According to HSE06, BiCd$_2$AcO$_6$ in No. 146 (ordered R3 structure with 40% unlike-atom pairs) has a configurational energy relative to the ordered R3 structure containing 71% unlike pairs of 36.72 meV/atom.